Simulation summary

With HSE06, we obtain for K8Sr2Re3O12(AsO4)3 in #143 a computed min. direct gap of 3.33 eV, a crystallographic density Dx of 3.53 g/cm³ and a ΔE vs. competing phases of 66 meV per atom.
With r²SCAN, we obtain for Ba2SmMgN3 in #8 (remark: 4f levels left out) a computed min. direct gap of 1.41 eV.
With HSE06, we obtain for Sr2Pb2MnFeTaWO12 in #9 a computed min. direct gap of 2.07 eV.
Calculations on ZnInPTe in #156 with HSE06 yield a computed min. direct gap of 1.29 eV.
Calculations on CaScCF in #166 with r²SCAN yield a computed min. direct gap of 1.58 eV.
With r²SCAN, we obtain for LiSrCuO2 in #2 a computed min. direct gap of 2.74 eV.
Calculations on NaThTaO5 in P4/nmm with r2SCANh yield a computed min. direct gap of 5.90 eV, a computed band gap with SOC of 5.82 eV, a crystallographic density Dx of 6.28 g/cm³ and a ΔE vs. competing phases of 113 meV per atom.
With HSE06, we obtain for HgMoSe2 in #187 a computed min. direct gap of 0.41 eV.
With r²SCAN, we obtain for Ga2HfO3 in #12 a computed min. direct gap of 1.06 eV.
With r²SCAN, we obtain for YAl3N4 in Cmc21 a computed min. direct gap of 3.27 eV.
With HSE06, we obtain for Gd3RuO6 in #206 a computed min. direct gap of 2.08 eV.
Calculations on BaLaNiRuO6 in #146 with HSE06 yield a computed min. direct gap of 2.70 eV.